First-principles data

formula, space group, case, method, remark, result
La4CoBi2, I4/mmm, -, BEEF-vdW, -, average volume per atom 33 Å^3/atom
Mo3Nb5, "P4/mmm, #123", -, PET-MAD-S 1.6 (machine-learned potential), -, lowest ω_opt(Γ) (< 0 if imaginary) 50.97 cm^-1
Ag2Sr2PSb, "P-6m2, #187", -, r2SCAN+rVV10, doubtful: it includes the strain energy of another functional's geometry, formation enthalpy -0.8 eV atom⁻¹
Sc3MgSe, "Cmmm, #65", -, MACE-MPA-0 (machine-learned potential), without LO-TO splitting, highest phonon wavenumber at q = 0 (without LO–TO splitting) 348 cm^-1
Mo3Mn5, P4/mmm, -, DFT-LDA, -, average volume per atom 12 Å^3/atom
C24H56BiI9N4, "P-1, #2", +1.5% strain applied along the [010] axis, DFT (PBEsol), doubtful, electron effective mass 4.00 m0
Fe2S3N, "Pm, #6", -, r2SCAN meta-GGA, -, unit-cell parameter a 4.261 angstrom; unit cell dimension b 3.254 angstrom; c lattice constant 5.239 angstrom; density 5.072 g/cc; mean NN distance 1.988 angstrom
PdNiK4S4, "C2/m, #12", -2.4% equibiaxial strain in (001), DFT (PBEsol), -, average volume per atom 22 Å^3/atom
CaScCu2Ge2, P-3m1, -, WC, -, N(E) within ~0.2 eV of EF 0.425 states/eV per atom
Al2Li3La, "P6/mmm, #191", +0.5% strain applied along the [11-20] axis, HSE06 hybrid DFT, -, average volume per atom 21 Å^3/atom
PbTm3B, "Pm-3m, #221", -, HSE06 hybrid DFT, -, largest on-site spin moment 1.966 μB
AgNi2IO6, R3, -2% biaxial strain in the (0001) plane, HISS, not the ground state, largest on-site spin moment 1.798 μB; energy relative to the unstrained structure 8.511 meV atom⁻¹; mean in-plane stress (negative in compression) -6.039 GPa
Al3AgCo3, "I4mm, #107", -, PET-OMat-S (machine-learned potential), -, stiffness matrix element C44 4.37 GPa; isotropic Poisson ratio (VRH) 0.406
Ni2B3, "P63/mmc, #194", -, DFT (PBEsol), -, formation enthalpy 0.0 eV atom⁻¹
MnIr2Ga, Fm-3m, -, MACE-MPA-0 (machine-learned potential), -, average volume per atom 14 Å^3/atom
CdHgSeTe, "P-4m2, #115", ordered Pmm2 structure with 33% unlike-atom pairs, Stillinger-Weber (force field), -, average volume per atom 31 Å^3/atom